Computed values

compound, symmetry, theory, G [GPa], Young's modulus E [GPa]
BeZnSn2Sb4, I-4, r2SCAN, 31, 76